RPBE//rev-vdW-DF2 run on atom of nickel bound to the silicon-terminated (111) face of NiSi₂ already covered with 5.2 chlorine atoms per square nanometer, A = 1.15 nm² (remark: the same calculation in rev-vdW-DF2 missed its lab check on clean surfaces) finished: E_form relative to bulk Ni = -0.60 eV, coverage-induced change in adsorption energy from the clean surface (positive if weaker) = -0.20 eV